{"compound": "Zr3Ni2CuSn3", "space_group": "Imm2", "method": "r2SCAN+rVV10", "density [g/cm³]": 7.82, "energy above competing phases [meV/atom]": 27, "cohesive energy [eV/atom]": 5.34, "states at Fermi level [per eV per atom]": 0.29}
{"compound": "Sc3Ti13C8", "space_group": "R-3m", "method": "r²SCAN", "net magnetic moment [μB/atom]": 0.00}
{"compound": "Ag3CdGa2Te6", "space_group": "Pm", "method": "r²SCAN", "formation energy [eV/atom]": -0.28}
{"compound": "LiFeVO4", "space_group": "Imma", "method": "r2SCAN+U", "volume [Å³/atom]": 10.0}
{"compound": "WCo2Zn", "space_group": "Fm-3m", "system": "(211) surface", "method": "r²SCAN", "work function [eV]": 4.42}
{"compound": "CdSiP2", "space_group": "Pna21", "method": "HSE", "theoretical band gap [eV]": 2.32, "measured": "CdSiP2 (chalcopyrite, I-42d): band gap = 2.21 eV (300 K, pseudodirect, undoped)"}
{"compound": "Cs2NaLi3Bi2", "space_group": "R3m", "method": "r2SCAN+rVV10", "net magnetic moment [μB/atom]": 0.00}
{"compound": "Gd7AlNbV7O32", "space_group": "Cm", "method": "HSE", "remark": "the magnetic order is undecided", "largest atomic moment [μB]": 6.88, "magnetisation [T]": 0.13, "lead of parallel spins over the best other order [meV per magnetic atom]": -1}